| Compound | Symmetry | System | Method | Remark | Highest Γ-point phonon frequency [cm⁻¹] |
|---|---|---|---|---|---|
| Hg4ZnCdSe4Te2 | #8 | P = 4 GPa | DFT-PBEsol | without LO-TO splitting | 245 |
| Al2ZrSr2BaO9 | #164 | biaxial ε_∥ = +1%, (0001) plane | DFT-r2SCAN | without LO-TO splitting | 760 |
| Al6AgBa | #123 | - | PET-OMat-S (machine-learned potential) | without LO-TO splitting | 341 |
| AlBa3O4F | #140 | - | DFT-PBEsol | without LO-TO splitting | 686 |
| hcp Co | P63/mmc | +1% uniaxial strain along [1-100] | DFT-HSE06 | doubtful: the cell isn't fully relaxed; without LO-TO splitting | 268 |
| ordered Mg0.2Cd0.8S0.2Se0.8 | #160 | using the MgZn4SSe4 cell parameters | DFT-PBEsol | without LO-TO splitting | 381 |
| AlGa2NAs2 | #156 | - | DFT-HSE06 | without LO-TO splitting | 596 |
| BiIrTi | #216 | - | DFT-PBEsol | without LO-TO splitting | 202 |
| 2H-YCuO2 | P63/mmc | +1.6% uniaxial strain along [0001], other dimensions held | DFT-r2SCAN | without LO-TO splitting | 705 |
| Ru5W | #189 | - | DFT-PBEsol | without LO-TO splitting | 244 |
| ordered AlSI0.5Br0.5 | #8 | - | rev-vdW-DF2 | without LO-TO splitting | 474 |
| ZnRh4La2Ge3 | #115 | - | DFT-PBEsol | without LO-TO splitting | 257 |
| lithium zinc arsenide | #129 | - | PET-MAD-S 1.6 (machine-learned potential) | without LO-TO splitting | 335 |
| MgK2H3F | #71 | P = 6 GPa | DFT-PBEsol | without LO-TO splitting | 1542 |
| GaLuRb2Br6 | #148 | - | DFT-r2SCAN | without LO-TO splitting | 172 |
| ordered K0.5Rb0.5TlO | #8 | biaxial ε_∥ = -2.4%, (010) plane | DFT-PBEsol | without LO-TO splitting | 365 |